Calculated properties

Ga3PAs2 (space group Cm), Imm2 configuration / PBEsol / ΔE vs. Cm order: -2.094 meV atom⁻¹
Zn2VAsO7 (space group C2/m), C2/m-type order, 100% pairs of dissimilar atoms / PBE0 (remark: doubtful: it includes the strain energy of another functional's geometry) / ΔE vs. Cm order: 5.120 meV atom⁻¹
PbSiGe2 (space group Cm), P1-type order, 50% pairs of dissimilar atoms / PET-OMat-S (machine-learned potential) / ΔE vs. Cm order: 44.67 meV atom⁻¹
HfTaC2 (space group C2/m), C2/m configuration / RPBE (remark: doubtful: it includes the strain energy of another functional's geometry) / ΔE vs. Cm order: 3.333 meV atom⁻¹
Ge2BiSbTe5 (space group P1), P1-type order, 33% pairs of dissimilar atoms / LAK (remark: doubtful: it includes the strain energy of another functional's geometry) / ΔE vs. Cm order: 3.915 meV atom⁻¹
Sc2Nb2AuAg (space group P-1), C2/m configuration / optB86b-vdW (remark: doubtful: it includes the strain energy of another functional's geometry) / ΔE vs. Cm order: 1.416 meV atom⁻¹
W2Se3S (space group R3m) / rev-vdW-DF2 / ΔE vs. Cm order: -0.342 meV atom⁻¹
Mg4Zn3O7 (space group C2/m), C2/m-type order, 48% pairs of dissimilar atoms / PBEsol / ΔE vs. Cm order: 0.128 meV atom⁻¹
InGa2AlSb4 (space group P1), P1-type order, 80% pairs of dissimilar atoms / PBE / ΔE vs. Cm order: -1.024 meV atom⁻¹
Ge2Sb2Te5 (space group P1), P1-type order, 50% pairs of dissimilar atoms / PET-OMAD-S (machine-learned potential) / ΔE vs. Cm order: -2.551 meV atom⁻¹
Sn5Ge3O8 (space group P4mm), P4mm-type order, 17% pairs of dissimilar atoms / SevenNet-l3i5 (machine-learned potential) (remark: doubtful: it includes the strain energy of another functional's geometry) / ΔE vs. Cm order: 2.573 meV atom⁻¹
MgZnO2 (space group Pmn21) / rigid-ion Morse (force field) / ΔE vs. Cm order: -0.472 meV atom⁻¹
MgCd2HgS4 (space group P1), P1 order with 56% unlike pairs / PBE+D3(BJ) (remark: doubtful: it includes the strain energy of another functional's geometry) / ΔE vs. Cm order: -0.442 meV atom⁻¹
HfNbN2 (space group C2/m), C2/m configuration / r²SCAN+rVV10 (remark: doubtful: it includes the strain energy of another functional's geometry) / ΔE vs. Cm order: -17.57 meV atom⁻¹
GaAl2P3 (space group Cmc21), Cmc21-type order, 44% pairs of dissimilar atoms / PBE+D3(BJ) (remark: doubtful: it includes the strain energy of another functional's geometry) / ΔE vs. Cm order: -0.012 meV atom⁻¹
MgCdZn2O4 (space group P1), P1-type order, 73% pairs of dissimilar atoms / PBE+D3(BJ) (remark: doubtful: it includes the strain energy of another functional's geometry) / ΔE vs. Cm order: -10.64 meV atom⁻¹
Hg2SSe (space group Pmn21) / PBEsol / ΔE vs. Cm order: -1.028 meV atom⁻¹
InGa3AlN5 (space group P1), P1 order with 60% unlike pairs / LDA (remark: doubtful: it includes the strain energy of another functional's geometry) / ΔE vs. Cm order: 11.80 meV atom⁻¹
Sc2GeSiO7 (space group C2/m), C2/m-type order, 100% pairs of dissimilar atoms / r²SCAN (remark: doubtful: it includes the strain energy of another functional's geometry) / ΔE vs. Cm order: 0.744 meV atom⁻¹
ZnCd3S4 (space group Cm), P1-type order, 46% pairs of dissimilar atoms / PBEsol+D3(BJ) (remark: doubtful: it includes the strain energy of another functional's geometry) / ΔE vs. Cm order: -6.208 meV atom⁻¹
GaAlAs2 (space group Pmn21) / PBEsol / ΔE vs. Cm order: -0.209 meV atom⁻¹
GeSiN2O (space group P1), P1 order with 62% unlike pairs / LDA / ΔE vs. Cm order: -2.636 meV atom⁻¹
In2GeSiO7 (space group C2/m), C2/m-type order, 100% pairs of dissimilar atoms / r²SCAN / ΔE vs. Cm order: 0.560 meV atom⁻¹
Al2PAs (space group R3m) / PBEsol / ΔE vs. Cm order: 3.743 meV atom⁻¹